Within HSEsol, Ta₈FeLi₇O₂₄ (space group #1) is found to have a calculated band gap of 1.07 eV. As₂Se₂S (space group #12) was studied in HSE06, where its calculated band gap equals 1.11 eV. Experiment gives As2Se2S (amorphous) an optical gap of 1.62 eV (298 K, glass; edge at 15% transmission, 0.178 cm thick (absorption about 8 cm-1), optical transmission). Ni₆Pr₃Si₂(110) surface (space group #229) (spin polarization neglected) was studied in r2SCAN, where its surface energy equals 1.29 J/m2. Within r2SCAN+rVV10, ZrTlTe₂(10-12) surface (space group #164) is found to have a work function of 3.90 eV. Within r2SCAN+rVV10, GaZn₂LiSe₄ (space group #121) is found to have a shear modulus of 25 GPa and a Young's modulus of 64 GPa. alpha′-CoFe was studied in r2SCAN, where its mean energy of a set of vacancies equals 2.02 eV. Mg₂K₃F₇ (space group #139) was studied in r2SCAN, where its formation energy equals -3.47 eV/atom. Within r2SCAN+rVV10, Ti₄HfN₄ (space group #87) is found to have a formation energy of -1.84 eV/atom. Within r2SCAN+rVV10, ScSe₃(010) surface (space group #63) is found to have a work function of 5.34 eV. In₅Bi₃Se₁₂ (space group #230) was studied in HSEsol, where its calculated least direct gap equals 1.92 eV, its calculated band gap with spin-orbit coupling equals 1.44 eV, its density equals 6.54 g/cm³ and its energy above competing phases equals 86 meV/atom. Within r2SCAN, Ga₂Co₅Tc (space group #139) is found to have a bulk modulus of 193 GPa. GaNb₃₆Si₂₃ (space group #25) was studied in r2SCAN, where its bulk modulus equals 202 GPa. Within the study of a defect (r2SCAN, against HSE06's band edges), a Pᵢ center in Al₂CTe (space group #122) is found to have a defect's formation energy in mid-gap, under the growth that favours it of 3.92 eV and an interstitial's formation energy in mid-gap, from its element of 2.81 eV. Within HSE06, FeSrSbO₅ (space group #15) is found to have a calculated band gap of 3.98 eV. Co₁₂Sr₁₈O₃₅ (space group #1) was studied in HSE06, where its calculated band gap with spin-orbit coupling equals 2.08 eV. Within r2SCAN, In₂AsSe(001) surface (space group #123) is found to have a surface energy of 0.37 J/m2. Within r2SCAN, ErSbO₄ (space group #2) is found to have a density of 7.98 g/cm³ and an energy above competing phases of -89 meV/atom. Within r2SCAN+rVV10, interstitial Mg in Nb2Te3 (space group C2/m) is found to have a binding energy of one added Mg atom of 0.37 eV, a voltage for one added Mg atom of 0.18 V, a volume that one added Mg atom takes up of 62.3 Å³ and a change of the cell's net moment with one Mg atom added of 0.00 μB. Within r2SCAN, a dilute solid solution of osmium in Ti₂GeSi₃ (space group #20) is found to have a heat of solution of Os on Ti's site of -0.42 eV, a heat of solution of Os on Ti's site at saturation of 0.92 eV and a change of volume by one atom of Os on Ti's site of -5.9 Å³. Within the study of doping limits (r2SCAN, against HSE06's band edges), Cu2S (space group P43212) is found to have a n-type doping limit below the conduction-band bottom of 0.63 eV, a p-type doping limit above the valence-band top of -0.16 eV and a higher doping limit of 0.63 eV. CoTcHf₂ (space group #225) was studied in r2SCAN, where its volume equals 16.5 Å³/atom. Zr5Ga3 (space group P63/mcm) was studied in r2SCAN, where its density equals 6.76 g/cm³, its energy above competing phases equals 4 meV/atom, its cohesive energy equals 5.20 eV/atom and its states at Fermi level equals 0.63 per eV per atom. Within r2SCAN0, Ba16MnZr7O32 (space group P4/mmm) is found to have a calculated band gap of 3.91 eV. Tl₂Ca₃Ge₃ (space group #62) was studied in r2SCAN, where its magnetic moment equals 0.00 μB/atom.